{"compound": "NaYTl2Cl6", "space_group": "R-3", "system": "(10-10) surface, thickness t = 8.7 Å", "method": "HISS", "theoretical band gap [eV]": 5.06}
{"compound": "SrZnOTe", "space_group": "P6_3mc", "method": "HISS", "theoretical band gap [eV]": 3.20}